Simulation summary

the gas-phase dissociative ionization e⁻ + Si(OMe)3(StBu) → Si(OMe)3⁺ + StBu + 2 e⁻
functional: ωB97M-V//ωB97X-D3(BJ)
remark: not checked against measurements
thermodynamic threshold (T = 0 K): 10.11 eV

gas-phase dissociative ionization e⁻ + Ir(acac)(chd) → Ir(chd)⁺ + acac + 2 e⁻, acac: acetylacetonato, chd: 1,3-cyclohexadiene
functional: PBE0-D3(BJ)//ωB97X-D3(BJ)
remark: not checked against measurements
thermodynamic threshold (T = 0 K): 11.16 eV